First-principles data

Within r²SCAN, a substitutional In impurity at the Pt site in WPt2 (space group Immm) (doped with 10% indium) is found to have a lattice parameter a of 2.788 angstrom, a unit-cell edge length b of 4.015 angstrom, a c-axis lattice parameter of 8.314 angstrom, a ⟨dNN⟩ (dopant site, 12-fold coordination) of 2.846 angstrom and a per-atom volume change ΔV/V0 of 2.257 %.
Ca4As2BrI (space group R-3m) was studied in HSE, where its lattice parameter a equals 4.362 angstrom, its c-axis lattice parameter equals 43.66 angstrom, its theoretical density equals 3.578 g/cm3, its mean nearest-neighbour distance equals 3.014 angstrom and its avg. distance from Br to its 6 NNs equals 3.260 angstrom.
Within r²SCAN, Sc6ZnGeN8 (space group P-42m) is found to have a lattice parameter a of 4.815 angstrom and a c-axis lattice parameter of 9.527 angstrom.
A substitutional Fe impurity at the Al site (next to 9 Al and 3 Mo) in MoAl5 (space group R-3c) (doped with 10% iron) was studied in GGA-PBEsol, where its lattice parameter a equals 4.842 angstrom, its c-axis lattice parameter equals 26.00 angstrom, its ⟨dNN⟩ (dopant site, 12-fold coordination) equals 2.716 angstrom and its per-atom volume change ΔV/V0 equals -3.398 %.
Ba2Mg3Si4 (space group P-1) was studied in r²SCAN, where its lattice parameter a equals 4.631 angstrom, its unit-cell edge length b equals 6.469 angstrom and its c-axis lattice parameter equals 15.68 angstrom.
Hf3Zr2S9Se (space group P3m1) was studied in r2SCAN+D3(BJ), where its lattice parameter a equals 3.658 angstrom and its c-axis lattice parameter equals 29.49 angstrom.
Within r²SCAN, BaAgZn2Ga (space group C2) (remark: doubtful: the k-mesh, or the interpolation on it, may be too coarse) is found to have a lattice parameter a of 6.631 angstrom.
Within r²SCAN, Ag2CuTaTe4 (space group P-42m) is found to have a lattice parameter a of 6.392 angstrom and a c-axis lattice parameter of 6.040 angstrom.